First-principles data

- Cs2LiDyBr6 (P4/mmm, No. 123): DFT (PBEsol) formation energy -1.92 eV per atom
- BaMg2Au (R3m, No. 160), cadmium incorporated on the gold sublattice, 1 in 8: DFT-LDA density of states within about 0.4 eV of the Fermi level 0.750 states/eV per atom
- YPdGa (Pnma), (001) surface, 11.3 Å film: r2SCAN+SOC density of states within about 0.2 eV of the Fermi level 0.628 states/eV per atom
- NiAuIn2, (11-20)-oriented slab, about 8 Å thick: DFT (PBEsol) lattice constant a 5.170 Å, lattice constant b 7.194 Å, mean distance to the nearest neighbour 2.570 Å, height between the outermost atoms 6.118 Å